{"compound": "C₆H₆N₂O₄S", "space_group": "Cc", "system": "shear strain of +0.75% between the [001] and [010] directions", "method": "GLLB-SC", "remark": "doubtful", "electron effective mass m* [m₀]": 8.15}
{"compound": "Hf3Ti3CoSeS", "space_group": "P-6", "system": "-0.8% biaxial strain in the (0001) plane", "method": "r²SCAN", "mean atomic volume [Å^3/atom]": 16.2}
{"compound": "CoIr₂Si₄", "space_group": "C2/m", "method": "GGA-PBEsol", "E_f [eV atom⁻¹]": -0.56}
{"compound": "ZrTiPt₂Si₂", "space_group": "P4̄m2", "method": "SevenNet-l3i5 (machine-learned potential)", "E_f [eV atom⁻¹]": -0.98}